[MACE-MPA-0 (machine-learned potential)] Sr2HfSnO6 [P4/mmm]: atomic volume = 14.0 Å3/atom
[r2SCAN] Ca4V2O7 [Cmce]: largest on-site spin moment = 1.760 Bohr magnetons
[PBE+D3(BJ)] WMoS2Se2 [P-6m2]: atomic volume = 18.5 Å3/atom
[PBE] WSeTe [Pnnm] (remark: doubtful: it includes the strain energy of another functional's geometry): formation enthalpy = -0.30 eV per atom
[PBE+D3(BJ)] PtSSe [P3m1], -1% uniaxial strain parallel to [1-100]: atomic volume = 18.4 Å3/atom
[LDA] ScInO3 [R-3]: lattice parameter a = 5.361 Å, c = 14.19 Å, mass density = 5.860 g/cc, nearest-neighbor distance averaged over all atoms = 2.053 Å
[PBE] Hf6Co7Ga8Al8 [Fm-3m]: formation enthalpy = -0.44 eV per atom
[rev-vdW-DF2] ordered TiSnS2.5Se1.5 [Pm], -2.4% uniaxial strain parallel to [100]: atomic volume = 22.1 Å3/atom
[r2SCAN] GaGe2SbTe5 [P3m1]: density of states N(E) averaged over approximately EF ± 0.2 eV = 0.260 states/eV per atom
[WC] AgAl [R-3m]: density of states N(E) averaged over approximately EF ± 0.2 eV = 0.350 states/eV per atom, unscreened plasma energy averaged over polarisation directions = 8.088 eV, in-plane Drude plasma frequency = 8.522 eV, c-axis Drude plasma frequency = 7.141 eV, orientation-averaged ρλ product = 8.507 10⁻¹⁶ Ω m², basal-plane ρλ = 7.446 10⁻¹⁶ Ω m²
[PBEsol] Y3Cu2 [P6_3/m], ε_biax = +2% in the (11-20) plane: c = 4.843 Å, mass density = 5.588 g/cc, nearest-neighbor distance averaged over all atoms = 2.747 Å, shortest center-to-vertex distance in the Y coordination polyhedron = 2.818 Å, largest Y–ligand distance in the first coordination shell = 3.664 Å, out-of-plane strain ε⊥ for the (11-20) orientation = -2.572 %
[PBEsol] ordered Sn1.5Si1.5N4 [Pm]: atomic volume = 13.2 Å3/atom
[PBEsol] LiCoNbO4 [P4322]: total magnetic moment per atom = 0.43 μB/atom
[HSE06@PBE] beta-Si3N4, ε_biax = +1.2% in the (0001) plane: calculated electronic band gap = 5.89 eV [measured: unstrained Si3N4 (amorphous): band gap 4.8 eV (photoelectron spectroscopy)]
[LDA] beta-SnSe, ε_biax = +0.75% in the (010) plane: elastic strain energy = 1.167 meV per atom, half-trace of the in-plane stress tensor (compression negative) = 1.006 GPa
[r2SCAN] HTaS3 [R3m], P = 2 GPa: mass density = 4.255 g/cc, nearest-neighbor distance averaged over all atoms = 1.983 Å, average nearest-neighbor distance at the 12-coordinate H site = 3.306 Å